Calculated properties

gaseous Mg(NH2)2, name: diamidomagnesium / G0W0@ωB97X-D3(BJ)//ωB97X-D3(BJ) (remark: not checked against measurements) / binding energy of occupied level 2 (counted from the highest, with levels of like energy grouped): 12.0 eV / binding energy of occupied level 3 (counted from the highest, with levels of like energy grouped): 12.9 eV / binding energy of occupied level 4 (counted from the highest, with levels of like energy grouped): 15.3 eV / binding energy of occupied level 5 (counted from the highest, with levels of like energy grouped): 25.0 eV